DFT results

Task: estimate the DFT-HSE06 result for Hf₂MoO₆ (P-1, #2) (temperature: 300).
Answer: HSE06-BTE ratio of four-phonon to total scattering for heat-conducting modes at T = 300 K 2.4 % and MFP below which phonons contribute 50% of κ_lat at 300 K (HSE06, BTE) 69.9 nm

Task: estimate the DFT-HSE06 result for beta-copper divanadate (C2/c, #15) (temperature: 300).
Answer: HSE06-BTE ratio of four-phonon to total scattering for heat-conducting modes at T = 300 K 32.8 % and MFP below which phonons contribute 50% of κ_lat at 300 K (HSE06, BTE) 3.2 nm